Simulation summary

ordered MgS₀.₆Te₀.₄ (Imm2) by MS0 → orientationally averaged effective hole mass (harmonic average) 0.573 m₀
BaSbO₃ (R3̄) by DFT-LDA (remark: doubtful) → orientationally averaged effective hole mass (harmonic average) 0.628 m₀